DFT results

| Compound | Case | Theory | Result |
|---|---|---|---|
| the second intermediate in the aqueous cleavage of the Si-Si bond of SiH(OH)-SiH2 in the ring SiH(OH)(SiH2)4 (a cluster model of amorphous silicon) by F⁻ | 3 further explicit waters, etchant at 1 mol/L, associative path; at this point: with the bond broken and a new group on the center | ωB97M-V/SMD//B3LYP-D4 | IAO charge on the central Si atom 1.29 e; IAO atomic charge on the departing Si atom -0.35 e; WBI of the newly formed Si–F bond 0.59 |
| second intermediate in the aqueous cleavage of the Si-H bond of Si(SiH3)(PH2)(OH)-H (a cluster model of silicon with phosphorus) by F⁻ | 3 further explicit waters, etchant at 1 mol/L, associative path; at this point: with the bond broken and a new group on the center | ωB97M-V/SMD//B3LYP-D4 | IAO charge on the central Si atom 1.23 e; IAO atomic charge on the departing H atom -0.60 e; WBI of the newly formed Si–F bond 0.59 |
| third transition state in the aqueous cleavage of the Si-Si bond of SiH2(SiH3)-SiH3 (a cluster model of silicon) by HO2⁻ (keeping its O-O bond) | 3 further explicit waters, etchant at 1 mol/L, associative path; at this point: H transfer | ωB97M-V/SMD//B3LYP-D4 | IAO charge on the central Si atom 0.84 e; IAO atomic charge on the departing Si atom -0.09 e |
| third transition state in the aqueous cleavage of the Si-Si bond of Si(OSiH3)(SiH3)(OH)-SiH3 (a cluster model of silicon with oxygen) by water | 3 further explicit waters, in pure water, associative path; at this point: H transfer | ωB97M-V/SMD//B3LYP-D4 | IAO charge on the central Si atom 1.52 e; IAO atomic charge on the departing Si atom -0.07 e |
| second transition state in the aqueous cleavage of the Si-Si bond of SiH(OH)2-SiH3 (a cluster model of silicon) by water | 3 further explicit waters, in pure water, direct path with no adduct; at this point: 2 H transfers | ωB97M-V/SMD//B3LYP-D4 | IAO charge on the central Si atom 1.68 e; IAO atomic charge on the departing Si atom -0.14 e |
| the third transition state in the aqueous cleavage of the Si-Si bond of SiH(OH)-SiH2 in the ring SiH(OH)(SiH2)3 (a cluster model of amorphous silicon) by HF | 3 further explicit waters, etchant at 1 mol/L, associative path; at this point: H transfer | ωB97M-V/SMD//B3LYP-D4 | IAO charge on the central Si atom 1.26 e; IAO atomic charge on the departing Si atom -0.18 e |
| the third transition state in the aqueous cleavage of the Si-Ge bond of SiHF2-GeH3 (a cluster model of SiGe) by OH⁻ | 3 further explicit waters, etchant at 1 mol/L, associative path; at this point: H transfer | ωB97M-V/SMD//B3LYP-D4 | IAO charge on the central Si atom 1.78 e; IAO atomic charge on the departing Ge atom -0.22 e |
| third intermediate in the aqueous cleavage of the Si-Si bond of SiH3-SiH3 (a cluster model of silicon) by HF2⁻ | 3 further explicit waters, etchant at 1 mol/L, associative path; at this point: with the bond broken and a new group on the center | ωB97M-V/SMD//B3LYP-D4 | IAO charge on the central Si atom 1.10 e; IAO atomic charge on the departing Si atom -0.27 e |
| the third transition state in the aqueous cleavage of the Si-C bond of Si(OH)3-CH2SiH3 (a cluster model of SiC or SiCO) by acid hydrolysis with H3O⁺ | 2 further explicit waters, etchant at 1 mol/L, dissociative path; at this point: Si-O forms | ωB97M-V/SMD//B3LYP-D4 | IAO charge on the central Si atom 1.91 e; IAO atomic charge on the departing C atom -0.90 e |
| second intermediate in the aqueous cleavage of the Si-Si bond of Si(OSiH3)2(SiH3)-SiH3 (a cluster model of silicon under its native oxide) by F⁻ | 3 further explicit waters, etchant at 1 mol/L, associative path; at this point: with the bond broken and a new group on the center | ωB97M-V/SMD//B3LYP-D4 | IAO charge on the central Si atom 1.56 e; IAO atomic charge on the departing Si atom -0.27 e; WBI of the newly formed Si–F bond 0.61 |
| fourth transition state in the aqueous cleavage of the Si-Si bond of Si(OH)3-SiH2OH (a cluster model of silicon) by water | 3 further explicit waters, in pure water, associative path; at this point: 3 H transfers | ωB97M-V/SMD//B3LYP-D4 | IAO charge on the central Si atom 1.92 e; IAO atomic charge on the departing Si atom 0.35 e |
| third transition state in the aqueous oxidation of the Si-Si bond of SiH2-SiH2 in the ring SiH2(SiH2)3 (a cluster model of amorphous silicon) by HO2⁻ | 3 further explicit waters, etchant at 1 mol/L, multistep oxidation; at this point: Si-O forms and O-O breaks | ωB97M-V/SMD//B3LYP-D4 | IAO charge on the central Si atom -0.28 e; IAO atomic charge on the departing Si atom 0.84 e; Wiberg bond index (WBI) for the incipient Si–O bond 0.14 |
| third transition state in the aqueous cleavage of the Si-Si bond of Si(SiH3)2(OH)-SiH3 (a cluster model of silicon) by F⁻ | no further explicit waters, etchant at 1 mol/L, associative path; at this point: H transfer | ωB97M-V/SMD//B3LYP-D4 | IAO charge on the central Si atom 1.11 e; IAO atomic charge on the departing Si atom -0.05 e |
| second transition state for hydrolysis of the Si–Sn bond in the SiGeSn cluster model SiH$_{2}$(OH)-SnH$_{3}$ in water | 3 further explicit waters, in pure water, direct path with no adduct; at this point: H transfer | ωB97M-V/SMD//B3LYP-D4 | IAO charge on the central Si atom 1.39 e; IAO atomic charge on the departing Sn atom 0.14 e |
| fourth transition state in the aqueous cleavage of the Si-N bond of SiF3-N(SiH3)2 (a cluster model of silicon nitride) by HF with H3PO4 | 3 further explicit waters, etchant at 1 mol/L, its parts already together, associative path; at this point: Si-N breaks | ωB97M-V/SMD//B3LYP-D4 | IAO charge on the central Si atom 2.07 e; IAO atomic charge on the departing N atom -1.17 e |
| fourth transition state in the aqueous cleavage of the Si-Sn bond of SiF3-SnH3 (a cluster model of SiGeSn) by F⁻ | 3 further explicit waters, etchant at 1 mol/L, associative path; at this point: 2 H transfers | ωB97M-V/SMD//B3LYP-D4 | IAO charge on the central Si atom 2.05 e; IAO atomic charge on the departing Sn atom 0.11 e |
| second intermediate in the aqueous cleavage of the Si-Si bond of SiF2-Si on an edge of a ten-atom cage cut from silicon and capped with H, as on a (100) face (a cluster model of silicon) by OH⁻ | 3 further explicit waters, etchant at 1 mol/L, associative path; at this point: with the bond broken and a new group on the center | ωB97M-V/SMD//B3LYP-D4 | IAO charge on the central Si atom 1.63 e; IAO atomic charge on the departing Si atom -0.37 e; WBI of the newly formed Si–O bond 0.81 |
| fourth transition state in the aqueous cleavage of the Si-Si bond of SiH2-SiH2 in the ring SiH2(SiH2)3 (a cluster model of amorphous silicon) by F⁻ | 3 further explicit waters, etchant at 1 mol/L, associative path; at this point: H transfer | ωB97M-V/SMD//B3LYP-D4 | IAO charge on the central Si atom 0.89 e; IAO atomic charge on the departing Si atom -0.13 e |
| the third transition state in the aqueous cleavage of the Si-Si bond of SiH(OH)-SiH2 in the ring SiH(OH)(SiH2)4 (a cluster model of amorphous silicon) by F⁻ | 3 further explicit waters, etchant at 1 mol/L, associative path; at this point: H transfer | ωB97M-V/SMD//B3LYP-D4 | IAO charge on the central Si atom 1.27 e; IAO atomic charge on the departing Si atom -0.15 e |
| second intermediate in the aqueous cleavage of the Si-H bond of SiH(GeH3)F-H (a cluster model of SiGe) by OH⁻ | 3 further explicit waters, etchant at 1 mol/L, associative path; at this point: with the bond broken and a new group on the center | ωB97M-V/SMD//B3LYP-D4 | IAO charge on the central Si atom 1.31 e; IAO atomic charge on the departing H atom -0.45 e; WBI of the newly formed Si–O bond 0.85 |
| third transition state in the aqueous cleavage of the Si-Si bond of Si(OH)-Si under the dimer of a nine-atom cage cut from Si(100) and capped with H (a cluster model of silicon) by HF2⁻ | 3 further explicit waters, etchant at 1 mol/L, associative path; at this point: 3 H transfers | ωB97M-V/SMD//B3LYP-D4 | IAO charge on the central Si atom 1.17 e; IAO atomic charge on the departing Si atom -0.11 e |
| third transition state in the aqueous cleavage of the Si-Si bond of Si(OH)3-SiH3 (a cluster model of silicon) by water (helped by F⁻) | 3 further explicit waters, etchant at 1 mol/L, associative path; at this point: 3 H transfers | ωB97M-V/SMD//B3LYP-D4 | IAO charge on the central Si atom 1.92 e; IAO atomic charge on the departing Si atom -0.09 e |
| TS2 for Si–Sn cleavage in SiH$_{2}$(OH)-SnH$_{3}$ (SiGeSn cluster model) by F⁻ in water | 3 further explicit waters, etchant at 1 mol/L, direct path with no adduct; at this point: H transfer | ωB97M-V/SMD//B3LYP-D4 | IAO charge on the central Si atom 1.42 e; IAO atomic charge on the departing Sn atom 0.17 e |
| the third transition state in the aqueous cleavage of the Si-Si bond of SiH(GeH3)2-SiH3 (a cluster model of SiGe) by OH⁻ | 3 further explicit waters, etchant at 1 mol/L, associative path; at this point: H transfer | ωB97M-V/SMD//B3LYP-D4 | IAO charge on the central Si atom 0.74 e; IAO atomic charge on the departing Si atom -0.09 e |